DFT results

Within r²SCAN ΔSCF, N on C's site next to Si on C's site in 4H-SiC (P63mc) (4H polytype, charge -1, on the C site with 4 Si at 1.89 Å and the C site with 4 Si at 1.88 to 1.90 Å, atom: N with 4 Si at 1.78 to 2.14 Å, part of the defect) (remark: such values missed their lab check) is found to have a N 1s XPS chemical shift vs. N on the C site (q = +1) of -2.35 eV, a N 1s initial-state CLS vs. N_C (q = +1) of -2.10 eV and a final-state relaxation contribution to the N 1s BE shift (reference: N on the C sublattice at charge +1) of -0.25 eV.

Within r²SCAN ΔSCF on HSE06 geometries, an N atom (bonded to 1 H at 1.03 Å and 3 Si at 1.83 to 1.93 Å; 4.6 Å from the defect's centre; 4.7 Å into the amorphous Si2N2O from the other interface) at an O vacancy (charge +2; 2.8 Å into the amorphous Si2N2O from the interface) in a stack of Si₂N₂O film on the Si(001) substrate (remark: atoms' shifts narrowly missed their lab check; one small model of the interface) is found to have a core-level shift (CLS) of N 1s from its mean binding energy inside the pristine (defect-free) amorphous Si₂N₂O of 3.07 eV.

An N atom (bonded to 4 Ga at 1.95 to 1.97 Å; 3.2 Å from the defect's centre; 3.5 Å into the GaN from the interface) at an N vacancy (charge 0; spin moment 1 μB; 4.4 Å into the GaN from the interface) in a stack of SiO₂/GaN(11̄00) stack was studied in HSE06 ΔSCF (remark: atoms' shifts narrowly missed their lab check; one small model of the interface; the mean of any spin-split line), where its N 1s CLS vs. the mean BE in the defect-free GaN interior equals -0.10 eV.

Nitrogen at an interstitial site next to a zirconium dopant on a hafnium site in monoclinic HfO₂ (P2₁/c, no. 14) (charge +1, atom: N with 2 O at 1.46 to 1.51 Å, 1 Zr at 2.16 Å and 1 Hf at 2.45 Å, part of the defect) was studied in r²SCAN ΔSCF (remark: such values missed their lab check), where its N 1s XPS chemical shift vs. N on the O site (q = -1) equals 5.59 eV, its N 1s initial-state CLS vs. N_O (q = -1) equals 5.06 eV and its final-state relaxation contribution to the N 1s BE shift (reference: N on the O sublattice at charge -1) equals 0.53 eV.

Within PBEsol ΔSCF on r²SCAN geometries, a vacancy on the phosphorus sublattice next to a nitrogen dopant on a phosphorus site in gallium phosphide (GaP) (charge +3, atom: N with 4 Ga at 1.95 to 2.11 Å, part of the defect) (remark: such values missed their lab check; one k-point can split like atoms by about 0.3 eV) is found to have a N 1s XPS chemical shift vs. N on the P site (q = 0) of 0.86 eV.

An N atom (in C8H19N2Si; bonded to C and Si, and to Si of the surface; N-C 1.53 Å, N-Si 1.84 Å, N-surface Si 1.77 Å) of reacted SiH2(NHtBu)2 (split into C8H19N2Si (on N and Si), H (on Si) and 2 × H (on N)) on bare (0001) face of beta-Si₃N₄ (coverage 0.67 per nm²) was studied in r²SCAN ΔSCF on r²SCAN+rVV10 geometries (remark: not checked against measurements; the surface is metastable, as it has a lower form; other products may be lower), where its core-level N 1s binding-energy shift (relative to N bonded to H, C and Si in gaseous SiH2(NHtBu)2) equals -0.26 eV, its initial-state part of the N 1s shift (relative to N bonded to H, C and Si in gaseous SiH2(NHtBu)2) equals 1.59 eV and its final-state (screening) part of the N 1s shift (relative to N bonded to H, C and Si in gaseous SiH2(NHtBu)2) equals -1.85 eV.

Within HSE06 ΔSCF on r²SCAN+rVV10 geometries, an N atom (bonded to 2 C and Si, and to Zn of the surface; one of 2 alike) of intact adsorbed SiMe2(NMe2)2 on hydroxylated (0001) slab of wurtzite ZnO (bridging OH: 5.6 nm⁻²) (coverage 0.92 per nm²) (remark: not checked against measurements; the slab has an unscreened polarization field; a bond of the surface opens) is found to have a N 1s binding energy shift relative to N bonded to 2 C and one Si in gas-phase SiMe2(NMe2)2 of -1.35 eV.

An N atom (bonded to 5 Ta of the surface) of adsorbed atomic N on pristine Ta(110) (coverage 0.81 per nm²) was studied in RPBE ΔSCF on r²SCAN+rVV10 geometries (remark: not checked against measurements), where its EB(N 1s) + Φ(adsorbate-free surface) − EB(N 1s of N bonded to 3 H in gas-phase NH₃) equals -3.67 eV.